pyridine adsorbed on Si(111), with one CH3 on each top Si atom, molecular adsorption, coverage 0.87 nm⁻² / r2SCAN+rVV10 / substrate deformation energy E<sub>def</sub>,sub 0.00 eV / energy cost of distorting the adsorbate from its free geometry to its adsorbed geometry 0.00 eV / adsorbate-slab interaction energy, excluding deformation energies -0.34 eV / nonlocal dispersion component of E<sub>ads</sub> -0.23 eV
CO on the (0001) face of low-quartz SiO<sub>2</sub> bearing 9.7 geminal silanol groups per nm², molecular adsorption, coverage 0.70 nm⁻² / r2SCAN+rVV10 / substrate deformation energy E<sub>def</sub>,sub 0.00 eV / energy cost of distorting the adsorbate from its free geometry to its adsorbed geometry 0.00 eV / adsorbate-slab interaction energy, excluding deformation energies -0.17 eV / nonlocal dispersion component of E<sub>ads</sub> -0.09 eV / ΔE<sub>ZPE</sub> on adsorption 0.02 eV / highest adsorbate harmonic frequency 2200 cm-1
NH adsorbed on fluorinated α-Al2O3(0001), with 15.3 bridging F per nm², coverage 0.73 per nm², intact / r2SCAN+rVV10 (remark: at best metastable, as a reacted form is lower in r2SCAN+rVV10) / substrate deformation energy E<sub>def</sub>,sub 0.00 eV / energy cost of distorting the adsorbate from its free geometry to its adsorbed geometry 0.00 eV / adsorbate-slab interaction energy, excluding deformation energies -0.11 eV / nonlocal dispersion component of E<sub>ads</sub> -0.07 eV / ΔE<sub>ZPE</sub> on adsorption 0.03 eV / highest adsorbate harmonic frequency 3264 cm-1
CO on aminated monoclinic HfO<sub>2</sub>(001) bearing 3.8 nm⁻² bridging NH<sub>2</sub> and 3.8 nm⁻² bridging OH, molecular adsorption, coverage 0.95 nm⁻² / r2SCAN+rVV10 (remark: the surface is metastable, as it has a lower form) / substrate deformation energy E<sub>def</sub>,sub 0.08 eV / energy cost of distorting the adsorbate from its free geometry to its adsorbed geometry 0.00 eV / adsorbate-slab interaction energy, excluding deformation energies -0.54 eV / nonlocal dispersion component of E<sub>ads</sub> -0.15 eV / ΔE<sub>ZPE</sub> on adsorption 0.06 eV / highest adsorbate harmonic frequency 2178 cm-1